PBE+U gives BiNiPbO₅ [C2/m, monoclinic] a lattice parameter along the a axis of 11.48 Å, a cell parameter along the b axis of 5.783 Å, a c lattice constant of 6.845 Å and a conventional unit cell angle β of 96.50 deg. PBEsol predicts that CsCl-type RhAl (7.5 GPa) has a lattice parameter along the a axis of 2.940 Å, a density of 8.488 g/cm³, an average nearest-neighbor distance of 2.546 Å, a min. Rh–1NN distance of 2.546 Å, a longest Rh–neighbour distance in the first coordination sphere of 2.546 Å and a ΔV/V of -3.216 %. Measurements on RhAl (B2, Pm-3m) at ambient pressure find a = 2.981 Å. Measurements on RhAl (Pm-3m) at ambient pressure find a density of 8.1 g/cm³ (X-ray). PBEsol predicts that ordered Sn₀.₂₅Ge₀.₆₂₅Si₀.₁₂₅ [P3m1, trigonal] has a lattice parameter along the a axis of 4.145 Å, a c lattice constant of 13.59 Å, a density of 5.162 g/cm³, an average nearest-neighbor distance of 2.487 Å, a min. Ge–1NN distance of 2.422 Å and a longest Ge–neighbour distance in the first coordination sphere of 2.658 Å. PBEsol predicts that Ti₃Mo₃C₄Si₂ [P3m1, trigonal] (-0.8% isotropic strain within the (0001) plane) has a lattice parameter along the a axis of 3.015 Å, a c lattice constant of 17.65 Å, a density of 6.402 g/cm³, an average nearest-neighbor distance of 2.184 Å, a min. Ti–1NN distance of 2.071 Å and a longest Ti–neighbour distance in the first coordination sphere of 2.161 Å.